{"compound": "NiHfSc₂", "space_group": "Cmcm, orthorhombic", "method": "DFT (r2SCAN)", "DOS(EF) [per eV per atom]": 1.02}